{"formula": "orthorhombic intermetallic Mn2InGa2", "sg": "Cmmm, no. 65", "xc": "HISS", "remark": "not the ground state; doubtful: it relaxed to a cell whose proportions differ from the given one's by over 8%", "average volume per atom [Å^3/atom]": 18}
{"formula": "tetragonal intermetallic Ta4Nb2Mo3W3", "sg": "I4/mmm, no. 139", "xc": "PBEsol", "formation energy [eV atom⁻¹]": -0.1}
{"formula": "TlInF2", "sg": "Imma", "xc": "r2SCAN+rVV10", "conduction-band effective mass [m₀]": 0.35}
{"formula": "NbRh2Zn", "sg": "P4/mmm", "xc": "HSE06", "electronic density of states near the Fermi level (within about 0.2 eV) [states/eV per atom]": 0.674, "average Fermi velocity [10⁵ m/s]": 4.829}
{"formula": "Sc3Li2Zn", "sg": "P4/mmm", "xc": "r²SCAN", "average volume per atom [Å^3/atom]": 20}
{"formula": "Sr4PoS3", "sg": "Pm-3m", "xc": "MGGAC", "conduction-band effective mass [m₀]": 0.40}
{"formula": "trigonal MgZn5S3Se3", "sg": "P3m1, no. 156", "xc": "PBEsol+D3", "formation energy [eV atom⁻¹]": -0.8}
{"formula": "orthorhombic scandium aluminum nitride (ScAl3N4)", "sg": "Amm2, no. 38", "case": "under biaxial strain of +2% in the (010) plane, other dimensions fixed", "xc": "G0W0+BSE", "BSE refractive index at 589 nm": 2.353}
{"formula": "rhombohedral sodium scandium indium chloride (NaScIn2Cl6)", "sg": "R3, no. 146", "xc": "EV93", "one-third of the trace of the high-frequency dielectric tensor": 3.502, "mean long-wavelength refractive index": 1.871, "ne − no": -0.014}
{"formula": "hexagonal NaBrF2", "sg": "P63/mmc, no. 194", "case": "12 GPa", "xc": "G0W0+BSE", "electron–hole binding energy of the lowest direct excitonic state [eV]": 1.687, "BSE refractive index at 589 nm": 1.617}
{"formula": "rhombohedral Hg2Zn3S2Te3", "sg": "R3m, no. 160", "case": "shear strain of +3% between the [1-100] and [11-20] directions", "xc": "Stillinger-Weber (force field)", "E_strained − E_unstrained [meV/atom]": 1.790, "σ_shear [GPa]": 0.719}
{"formula": "orthorhombic tantalum niobium nitride (TaNb2N5)", "sg": "Cmc21, no. 36", "xc": "r²SCAN", "calculated bandgap energy [eV]": 1.3}